DFT results

MoMnAs2 (Pmn21) was studied in r²SCAN+SOC, where its MCA constant equals 1.01 MJ/m³, its E_MAE equals 0.41 meV per magnetic atom, its anisotropy field equals 4.6 T, its hardness parameter κ equals 2.04 and its upper limit of the energy product equals 61 kJ/m³.
Within r²SCAN+SOC, hole carriers in Mg2TiIr5B2 (P4/mbm) (remark: The undoped crystal's own electrons and holes change the coefficient by 10 μV/K or more up to 10²¹ per cm³ at 300 K, up to 10²¹ at 600 K and up to 10²¹ at 900 K, and the second set's often at heavier doping and lower temperature too. Those values hang on the overlap, and on giving electrons and holes the same relaxation time. r2SCAN can close a real gap) is found to have a max. power factor/τ (T = 600 K) of 3.0 ×10¹⁰ W/(m K² s) and a max. power factor/τ (T = 900 K) of 6.6 ×10¹⁰ W/(m K² s).
Within DFT (r2SCAN), Sc4Ru3Ir (I4/mmm) is found to have an EFG Vzz (Ir) of 1.95 ×10²¹ V/m² and an EFG asymmetry (Ir) of 0.00.
Within DFT (r2SCAN), AuCrS2 (R3m) is found to have an EFG Vzz (Au) of -22.6 ×10²¹ V/m², an EFG asymmetry (Au) of 0.00, a size of the Au NMR quadrupolar coupling CQ of 298 MHz and a maximum gold nuclear quadrupole resonance (NQR) frequency of 149 MHz.